Computed values

Q: What does DFT (r2SCAN) give for CeCm5N6 [C2/m]?
A: The Cm 5f electron count per atom (filled states) is 7.1, the centre of gravity of the filled curium 5f states with respect to the Fermi energy is -2.87 eV, the electron occupation of the 2p subshell per nitrogen atom is 4.0 and the N 2p-band center vs. EF (occupied states) is -2.99 eV.